DFT results

- C2H10GaN (C2/c): r²SCAN+rVV10 elastic constant (C11) 15.8 GPa, elastic constant (C12) 8.3 GPa, elastic constant (C13) 3.1 GPa, elastic constant (C22) 13.3 GPa, elastic constant (C23) 3.7 GPa, elastic constant (C33) 15.7 GPa
- monoclinic ordered Mg$_{0.5}$Zn$_{0.5}$SO$_4$ (P2$_1$/c): DFT-r2SCAN elastic constant (C11) 128 GPa, elastic constant (C12) 68.4 GPa, elastic constant (C13) 34.8 GPa, elastic constant (C22) 183 GPa, elastic constant (C23) 50.8 GPa, elastic constant (C33) 111 GPa
- monoclinic Cs₃Ca₂USe₆ (C2/m, no. 12): r²SCAN+rVV10 sizes of spin moments (with spin-orbit coupling, U) 1.22 μB
- rhombohedral Y$_4$RhIr$_2$ (R$\bar{3}$m): DFT-r2SCAN permittivity at 633 nm (ε1) -3.6, permittivity at 633 nm (ε2) 18